Computed values

[PET-MAD-S 1.6 (machine-learned potential)] magnesium metasilicate (space group R-3c): lowest zone-center optical phonon frequency (negative if imaginary) = 125.9 cm⁻¹, orientation-averaged phonon thermal conductivity at 300 K = 8.891 W/(m·K), κ_L perpendicular to c at 300 K = 9.054 W/(m·K), lattice thermal conductivity κ_L along c at 300 K = 8.563 W/(m·K), orientation-averaged phonon thermal conductivity at 300 K for isotopically pure material = 8.964 W/(m·K); vs experiment: MgSiO3 (enstatite, Pbca): thermal conductivity 4.34 W/(m K) (293 K), thermal conductivity 4.47 W/(m K) (293 K), thermal conductivity 4.5 W/(m K) (298 K, average of literature measurements, mostly 20-35 C)